Simulation summary

According to r2SCAN shifted to the HSE06 gap, Tl2Cd2(SO4)3 (thallium cadmium sulfate) [P2_12_12_1, No. 19] has a direct absorption onset at α = 1 μm⁻¹ of 6.08 eV, a theoretical absorption onset energy minus bandgap of 0.09 eV, a direct absorption onset at α = 10 μm⁻¹ of 6.21 eV, an absorption coefficient at 589 nm from direct transitions of 0.00 per μm and an ideal solar cell efficiency η (thickness L = 0.5 μm, direct absorption) of 0.0 %.

At the r2SCAN shifted to the HSE06 gap level, KSnVO5 [C2/c, No. 15] shows a direct absorption onset at α = 1 μm⁻¹ of 4.39 eV, a theoretical absorption onset energy minus bandgap of 0.59 eV, a direct absorption onset at α = 10 μm⁻¹ of 4.80 eV, an absorption coefficient at 589 nm from direct transitions of 0.00 per μm and an ideal solar cell efficiency η (thickness L = 0.5 μm, direct absorption) of 0.0 %.

At the r2SCAN shifted to the HSE06 gap level, Rb(H2SeO3)(HSeO3) [P212121] shows a direct absorption onset at α = 1 μm⁻¹ of 5.71 eV, a theoretical absorption onset energy minus bandgap of 0.08 eV, a direct absorption onset at α = 10 μm⁻¹ of 5.75 eV, an absorption coefficient at 589 nm from direct transitions of 0.00 per μm and an ideal solar cell efficiency η (thickness L = 0.5 μm, direct absorption) of 0.0 %.

According to r2SCAN shifted to the HSE06 gap, RaLu2F8 [C2/m, No. 12] has a direct absorption onset at α = 1 μm⁻¹ of 9.57 eV, a theoretical absorption onset energy minus bandgap of 0.37 eV, a direct absorption onset at α = 10 μm⁻¹ of 10.25 eV, an absorption coefficient at 589 nm from direct transitions of 0.00 per μm and an ideal solar cell efficiency η (thickness L = 0.5 μm, direct absorption) of 0.0 %.

According to r2SCAN shifted to the HSE06 gap, Bi3Zn2Ta3O14 [R-3m, No. 166] has a direct absorption onset at α = 1 μm⁻¹ of 3.91 eV, a theoretical absorption onset energy minus bandgap of 0.26 eV, a direct absorption onset at α = 10 μm⁻¹ of 4.38 eV, an absorption coefficient at 589 nm from direct transitions of 0.00 per μm and an ideal solar cell efficiency η (thickness L = 0.5 μm, direct absorption) of 0.1 %.

At the r2SCAN+rVV10 shifted to the HSE06 gap level, KCd3Cl7·4H2O [P2_1/m, No. 11] shows a direct absorption onset at α = 1 μm⁻¹ of 5.30 eV, a theoretical absorption onset energy minus bandgap of 0.32 eV, a direct absorption onset at α = 10 μm⁻¹ of 6.01 eV, an absorption coefficient at 589 nm from direct transitions of 0.00 per μm and an ideal solar cell efficiency η (thickness L = 0.5 μm, direct absorption) of 0.0 %.

At the r2SCAN shifted to the HSE06 gap level, ordered K1.5Li0.5PuO3 [C2/m, No. 12] shows a direct absorption onset at α = 1 μm⁻¹ of 2.96 eV, a theoretical absorption onset energy minus bandgap of 0.00 eV, a direct absorption onset at α = 10 μm⁻¹ of 3.06 eV, an absorption coefficient at 589 nm from direct transitions of 0.00 per μm and an ideal solar cell efficiency η (thickness L = 0.5 μm, direct absorption) of 5.0 %.

At the r2SCAN+rVV10 shifted to the HSE06 gap level, C11H11FN2OS [P-1] shows a direct absorption onset at α = 1 μm⁻¹ of 4.22 eV, a theoretical absorption onset energy minus bandgap of 0.09 eV, a direct absorption onset at α = 10 μm⁻¹ of 4.75 eV, an absorption coefficient at 589 nm from direct transitions of 0.00 per μm and an ideal solar cell efficiency η (thickness L = 0.5 μm, direct absorption) of 0.0 %.

According to r2SCAN+rVV10 shifted to the HSE06 gap, C4H6HgN8 [I41/a] has a direct absorption onset at α = 1 μm⁻¹ of 5.60 eV, a theoretical absorption onset energy minus bandgap of 0.19 eV, a direct absorption onset at α = 10 μm⁻¹ of 5.88 eV, an absorption coefficient at 589 nm from direct transitions of 0.00 per μm and an ideal solar cell efficiency η (thickness L = 0.5 μm, direct absorption) of 0.0 %.

According to r2SCAN+U shifted to the HSE06 gap, sarcopside-type Co3(PO4)2 [P21/c] has a direct absorption onset at α = 1 μm⁻¹ of 4.74 eV, a theoretical absorption onset energy minus bandgap of 0.25 eV, a direct absorption onset at α = 10 μm⁻¹ of 5.85 eV, an absorption coefficient at 589 nm from direct transitions of 0.00 per μm and an ideal solar cell efficiency η (thickness L = 0.5 μm, direct absorption) of 0.0 %.

At the r2SCAN shifted to the HSE06 gap level, K2PuF7 [C2/c, No. 15] shows a direct absorption onset at α = 1 μm⁻¹ of 3.25 eV, a theoretical absorption onset energy minus bandgap of 0.04 eV, a direct absorption onset at α = 10 μm⁻¹ of 4.07 eV, an absorption coefficient at 589 nm from direct transitions of 0.00 per μm and an ideal solar cell efficiency η (thickness L = 0.5 μm, direct absorption) of 2.2 %.

At the r2SCAN+U shifted to the HSE06 gap level, CaMg14MnO16 [P4/mmm, No. 123] shows a direct absorption onset at α = 1 μm⁻¹ of 5.42 eV, a theoretical absorption onset energy minus bandgap of 1.33 eV, a direct absorption onset at α = 10 μm⁻¹ of 6.61 eV, an absorption coefficient at 589 nm from direct transitions of 0.00 per μm and an ideal solar cell efficiency η (thickness L = 0.5 μm, direct absorption) of 0.0 %.